Calculated properties

amorphous In-Ga oxide (In:Ga = 1:2), Ga atom (bonded to 4 O; 3.25 Å from the defect) at interstitial H (charge -1; as a hydroxyl; nearest metals Ga at 2.5 Å, In at 2.7 Å, Ga at 3.1 Å, In at 3.2 Å and Ga at 3.2 Å) | r2SCAN meta-GGA (remark: such values missed their lab check; a learned potential made the glass; the structure isn't a minimum in HSE06; metals trap two of the electrons, and in HSE06 such forms are almost never as stable as charge +1; includes a lasting rearrangement of the glass; the sign means little, as η is near 1) | quadrupole coupling C_Q of ⁷¹Ga -12.7 MHz | field-gradient asymmetry η 0.96
a-InGaZnO (In:Ga:Zn = 1:4:1), Ga atom (with a share of the trapped electrons; neighbours O at 1.91, 1.95 and 1.95 Å; nearest metal Ga at 2.48 Å; 4.45 Å from the defect) at an O vacancy holding one H (charge -1; as H on metal; the missing O was bonded to 1 In and 3 Ga; nearest metals Ga at 1.8 Å, Ga at 2.0 Å, In at 2.5 Å, Ga at 2.5 Å and Ga at 3.1 Å) | HSE06 on r²SCAN geometries (remark: such values missed their lab check; a learned potential made the glass; metals trap two of the electrons, and in HSE06 such forms are almost never as stable as charge +1) | quadrupole coupling C_Q of ⁷¹Ga -27.1 MHz | field-gradient asymmetry η 0.51
amorphous Ga-Zn oxide (Ga:Zn = 2:1), Ga atom (bonded to 4 O; 3.76 Å from the defect) at an O vacancy (charge +2; the missing O was bonded to 2 Ga and 1 Zn; nearest metals Zn at 1.9 Å, Ga at 1.9 Å, Ga at 3.0 Å, Zn at 3.3 Å and Ga at 3.5 Å) | HSE06 on r²SCAN geometries (remark: such values missed their lab check; a learned potential made the glass) | quadrupole coupling C_Q of ⁷¹Ga -16.4 MHz
amorphous In-Ga-Zn oxide (In:Ga:Zn = 2:3:1), Ga atom (bonded to 5 O at 1.85 to 2.29 Å), defect-free, quenched sample 8 | HSE06 on r²SCAN geometries (remark: such values missed their lab check; a learned potential made the glass) | quadrupole coupling C_Q of ⁷¹Ga 26.7 MHz
amorphous Ga-Zn oxide (Ga:Zn = 5:1), Ga atom (bonded to 5 O; to 4 O without the defect; 2.36 Å from the defect) at interstitial H (charge -1; as a hydroxyl; nearest metals Ga at 2.4 Å, Ga at 2.5 Å, Ga at 2.5 Å, Ga at 2.6 Å and Zn at 2.6 Å) | LAK on r²SCAN geometries (remark: such values missed their lab check; a learned potential made the glass; metals trap two of the electrons; includes a lasting rearrangement of the glass) | quadrupole coupling C_Q of ⁷¹Ga -22.4 MHz
amorphous indium-gallium oxide (1:1 In:Ga), Ga atom (bonded to 4 O; 2.49 Å from the defect) at interstitial H (charge +1; as a hydroxyl; nearest metals Ga at 2.4 Å, Ga at 2.5 Å, Ga at 2.5 Å, Ga at 2.6 Å and In at 3.2 Å) | HSE06 on r²SCAN geometries (remark: such values missed their lab check; a learned potential made the glass) | quadrupole coupling C_Q of ⁷¹Ga 17.1 MHz
amorphous In-Ga-Zn oxide (In:Ga:Zn = 1:3:2), Ga atom (bonded to 4 O at 1.82 to 2.00 Å), defect-free, quenched sample 6 | HSE06 on r²SCAN geometries (remark: such values missed their lab check; a learned potential made the glass) | quadrupole coupling C_Q of ⁷¹Ga 27.2 MHz
amorphous indium-gallium oxide (2:1 In:Ga), Ga atom (bonded to 4 O; 3.65 Å from the defect) at an O vacancy (charge 0; the missing O was bonded to 3 In; nearest metals In at 1.7 Å, In at 2.0 Å, In at 2.2 Å, In at 3.2 Å and In at 3.3 Å) | r2SCAN meta-GGA (remark: such values missed their lab check; a learned potential made the glass) | quadrupole coupling C_Q of ⁷¹Ga 10.3 MHz | field-gradient asymmetry η 0.87
amorphous gallium-zinc oxide (1:1 Ga:Zn), Ga atom (bonded to 4 O at 1.82 to 1.88 Å) (the higher in coupling of 2 such), sample 7, generated by quenching, no defect introduced | r2SCAN meta-GGA (remark: such values missed their lab check; a learned potential made the glass) | quadrupole coupling C_Q of ⁷¹Ga 24.5 MHz | field-gradient asymmetry η 0.31
amorphous Ga₂O₃ (a-Ga₂O₃), Ga atom (bonded to 5 O; 3.42 Å from the defect) at interstitial H (charge -1; as H on metal; nearest metals Ga at 1.7 Å, Ga at 1.8 Å, Ga at 2.6 Å, Ga at 2.9 Å and Ga at 3.2 Å) | r2SCAN meta-GGA (remark: such values missed their lab check; a learned potential made the glass; usually not the lowest form at this charge) | quadrupole coupling C_Q of ⁷¹Ga 18.0 MHz | field-gradient asymmetry η 0.86
a-InGaZnO (In:Ga:Zn = 3:2:1), Ga atom (bonded to 4 O at 1.82 to 1.89 Å) (the higher in coupling of 2 such), sample 5, generated by quenching, no defect introduced | HSE06 on r²SCAN geometries (remark: such values missed their lab check; a learned potential made the glass; the sign means little, as η is near 1) | quadrupole coupling C_Q of ⁷¹Ga -11.3 MHz
amorphous indium-gallium oxide (1:5 In:Ga), Ga atom (bonded to 4 O; 3.91 Å from the defect) at interstitial H (charge -1; as H on metal; nearest metals Ga at 1.5 Å, Ga at 2.6 Å, Ga at 2.7 Å, In at 2.8 Å and Ga at 3.1 Å) | LAK on r²SCAN geometries (remark: such values missed their lab check; a learned potential made the glass; usually not the lowest form at this charge; includes a lasting rearrangement of the glass) | quadrupole coupling C_Q of ⁷¹Ga 31.5 MHz
amorphous gallium-zinc oxide (1:2 Ga:Zn), Ga atom (bonded to 4 O; 3.73 Å from the defect) at interstitial H (charge +1; as a hydroxyl; nearest metals Ga at 2.5 Å, Zn at 2.6 Å, Zn at 2.7 Å, Ga at 2.8 Å and Zn at 3.0 Å) | HSE06 on r²SCAN geometries (remark: such values missed their lab check; a learned potential made the glass; includes a lasting rearrangement of the glass) | quadrupole coupling C_Q of ⁷¹Ga -10.0 MHz